## underdense amorphous InGaZnO4 of density 5.24 g/cm³, H atom (neighbours Ga at 1.64 Å (which has 4 O), Zn at 1.78 Å (3 O); nearest O at 2.79 and 2.82 Å) at an O vacancy holding two H (charge +1; as one H on metal and a hydroxyl; the missing O was bonded to 1 In, 1 Ga and 1 Zn; nearest metals Ga at 1.7 Å, Zn at 2.0 Å, Zn at 2.9 Å, In at 3.0 Å and In at 3.6 Å)
r²SCAN results
remark: not checked against measurements; a learned potential made the glass
Fermi contact term of the ¹H hyperfine interaction: 9.1 MHz
principal hyperfine parameter Aii of ¹H (smallest in magnitude): 8.2 MHz
principal ¹H hyperfine coupling constant of intermediate magnitude: 8.7 MHz
principal value of A(¹H) with the largest magnitude: 10.4 MHz

## EtOH adsorbed on Si(100)-(2×1), with one OH and one H on each dimer, and every OH on the same side of the row, molecularly adsorbed at 0.85 per nm²
rev-vdW-DF2//r2SCAN+rVV10 results
remark: not checked against measurements
adsorption energy E_ads (negative = exothermic): -0.79 eV

## methylated amorphous SiO2 (a model of SiOCH), with 2.8 Si-CH3 and 1.4 OH per nm², reaction C4H12NSi* + H2O → C4H13NOSi + H* at a full inhibitor layer of bis(dimethylamino)dimethylsilane (bound by SiMe2(NMe2)2 + H* → SiC4H12N* + C2H7N; 0.7 per nm²), 1.45 nm² cell
r2SCAN+rVV10 results
remark: one patch of a glass that a learned potential made; the slab may have a lower form
H–O bond length of the newly formed bond in the product: 0.96 Å

## Ru(0001) with 1 ML of H in fcc sites, surface Ru atom (bonded to 2 H and 9 Ru; level with the adsorbate-free surface's top heavy atom; one of 2 alike) beside reacted Mo(NMe2)4 (turned into C8H25MoN4 (with H from the slab, on Ru)), surface coverage 0.99 nm⁻²
r2SCAN+rVV10 results
remark: other products may be lower
minimum Ru–H bond length: 1.84 Å
longest Ru–H bond length: 1.89 Å
min. Ru-Ru bond distance: 2.59 Å
longest Ru–Ru bond length: 2.76 Å

## HfO2 in Pca21, C on O's site, charge +3, spin 1/2, on the O site with 4 Hf at a mean 2.18 Å, about C1 symmetry, nucleus: Hf with 7 O at 2.02 to 2.28 Å, 3.21 Å from the atom with the most spin
PBEsol on HSE06 geometries results
remark: the electron may be partly the host's own; the isotropic part lacks core polarization
Hf-177 isotropic HFCC: 33.9 MHz
dipolar ¹⁷⁷Hf hyperfine coupling constant T (A∥ = a_iso + 2T): 2.12 MHz

## SiMe3(NHSiMe3) adsorbed on Mo(110), with half a layer of O in threefold hollows (2×1), molecularly adsorbed at 0.89 per nm²
r2SCAN+rVV10 results
Bader charge on the adsorbate (net, positive for electron loss): 0.03 e
ΔΦ: -0.49 eV